First-principles data

| crystal | symmetry | functional | volume per atom [Å³/atom] |
|---|---|---|---|
| BaYAuS3 | Cmcm | r2SCAN | 24.3 |
| monoclinic NiLa4Te | P21/m, No. 11 | r2SCAN | 31.5 |